Simulation summary

clean AlN(0001)-2×2 with Al adatoms, reaction AlCH3(g) → AlCH3* (adsorption of a growth species), 1.00 nm² cell
functional: HSE06-D3(BJ)//r²SCAN+rVV10
remark: not checked against measurements
adsorption energy (negative if bound): -3.21 eV

AlMe2Cl adsorbed on a free sheet of graphene, coverage 0.77 per nm², intact
functional: r²SCAN+rVV10
remark: not checked against measurements
adsorption energy (against half a free [AlMe2Cl]2 molecule): 0.21 eV

AlCl3 adsorbed on α-cristobalite SiO2(101) with 4.9 NH2 per nm², coverage 0.61 per nm², intact
functional: HSE06-D3//r²SCAN+rVV10
remark: not checked against measurements; the surface is metastable, as it has a lower form
adsorption energy (against half a free Al2Cl6 molecule): -1.73 eV

atomic Cl on the stepped Ir(211) surface, 1.4 Cl atoms/nm², most stable site
functional: RPBE on rescaled rev-vdW-DF2 geometries
remark: the same calculation in rev-vdW-DF2 missed its lab check on pure metals
adsorption energy (Cl taken from gaseous HCl minus ½ H2, negative if exothermic): -1.25 eV

AlCl3 adsorbed on the clean La2O3(0001) surface of the hexagonal phase, coverage 0.83 per nm², intact
functional: ωB97M-V//r²SCAN+rVV10
remark: not checked against measurements
adsorption energy (against half a free Al2Cl6 molecule): -2.95 eV

one He atom on free-standing monolayer 1H-WS2 with two S vacancies, one in each face and as close as they can be
functional: HSE06-D3(BJ) on r²SCAN+rVV10 geometries
remark: r2SCAN+rVV10 missed its lab check on the few such cases measured
adsorption energy (in its physisorption well, negative if bound): -0.029 eV

AlMe2Cl adsorbed on Si(111), with one OH on each top Si atom, coverage 0.87 per nm², intact
functional: rev-vdW-DF2//r²SCAN+rVV10
remark: not checked against measurements; an idealized termination
adsorption energy (against half a free [AlMe2Cl]2 molecule): -0.81 eV

free-standing h-BN monolayer with one CO2 molecule on it and a four-atom pore (one N and its three neighbours removed) whose 6 edge atoms are replaced by O
functional: rev-vdW-DF2 on r²SCAN+rVV10 geometries
remark: r2SCAN+rVV10 missed its lab check on the few such cases measured
adsorption energy (in its physisorption well, negative if bound): -0.210 eV
energy relative to the free gas (in its well within the opening): 0.164 eV

atomic O on the Al/Ir-terminated IrAl(110) surface, 2.0 O atoms/nm², most stable site
functional: RPBE on rescaled rev-vdW-DF2 geometries
remark: the same calculation in rev-vdW-DF2 missed its lab check on pure metals
adsorption energy (O taken from gaseous H2O minus H2, negative if exothermic): -0.01 eV

clean GaAs(001)-c(4×4)α, reaction As2(g) → As2* (adsorption of a growth species), 1.28 nm² cell
functional: HSE06-D3(BJ)//r²SCAN+rVV10
remark: not checked against measurements
adsorption energy (negative if bound): -1.66 eV

one Kr atom on free-standing graphene with a ten-atom hole (two fused rings) whose 8 rim atoms each carry one H
functional: HSE06-D3(BJ) on r²SCAN+rVV10 geometries
remark: r2SCAN+rVV10 missed its lab check on the few such cases measured
adsorption energy (in its physisorption well, negative if bound): -0.157 eV

adsorbed F atom on NiSi(111) with mixed Ni–Si termination, axes b < a < c, 1.3 F atoms/nm², most stable site
functional: RPBE on rescaled rev-vdW-DF2 geometries
remark: the same calculation in rev-vdW-DF2 missed its lab check on pure metals
adsorption energy (F taken from gaseous HF minus ½ H2, negative if exothermic): -1.60 eV